First-principles data

r²SCAN predicts that Bi$_{6}$FeNb$_{3}$O$_{18}$ in P1, no. 1 has a lowest Γ-point optical phonon frequency across both magnetic orders of 37 1/cm and a Γ-point spin-phonon shift of 1 1/cm.